First-principles data

| crystal | space group | case | method | result | experimental value |
|---|---|---|---|---|---|
| Y₂AgSiAs | R3m, no. 160 | - | r2SCAN | density 5.72 g/cc; E_compound − E_competing phases 86 meV atom⁻¹; cohesive energy (E_coh) 4.76 eV atom⁻¹; D(EF) 0.39 per eV per atom | - |
| LiZn₂GaO₄ | Pmn2₁, no. 31 | - | HSE06 | computed Eg^dir 3.71 eV; computed band gap with SOC 3.71 eV | - |
| La₂IrSi₃ | P6/mmm, no. 191 | - | r2SCAN+rVV10 | shear modulus G 65 GPa; elastic modulus (E) 163 GPa | - |
| Cs₂CuAu₂ (010) | Cmce, no. 64 | - | r2SCAN+rVV10 | work function φ 1.8 eV | - |
| Th₂Tc₃CoSi₄ (132) | Ccce, no. 68 | NSP calculation | r2SCAN | surface formation energy 1.8 J m-2 | - |
| LiMg₂Pt₃ | P6₃/mmc, no. 194 | - | a learned potential, on a structure that the potential relaxed and DFT didn't | mean atomic volume of the structure optimised with a machine-learned potential and not with DFT 15.55 A^3/atom; MLFF formation energy E_form of the MLFF-optimised structure without DFT re-optimisation -0.612 eV atom⁻¹; MLP-predicted formation energy with respect to competing phases for a structure relaxed by the MLP only, without DFT 118 meV atom⁻¹ | - |
| ScB₂ (211) | I4₁/amd, no. 141 | - | r2SCAN | work function φ 3.6 eV | ScB2 (P6/mmm): work function 2.9 eV (298 K) |
| BiMg16Si7O31F | R3m | compare: mixture | RPBE against the same mixture relaxed again | ΔE_RPBE vs. competing-phase mixture 106 meV atom⁻¹ | - |
| Ba5LaTh25P32 | P2/m | - | r2SCAN | average volume per atom 27 A^3/atom | - |
| Co₃NiGe₄ | Pm, no. 6 | - | r2SCAN | formation energy from the elements -0.1 eV atom⁻¹ | - |
| Ba₂HfZrN₄ | P4/nmm, no. 129 | - | r2SCAN | formation energy from the elements -1.6 eV atom⁻¹ | - |
| Fe₄Co (107) | I4/mmm, no. 139 | - | r2SCAN | surface formation energy 2.7 J m-2 | - |